Computed values

## hafnium zinc nitride Hf4ZnN3 [P63/mmc, #194], cobalt substituting for zinc, substituted fraction x = 1/6
r²SCAN+rVV10 results
energy of substitution: 1.01 eV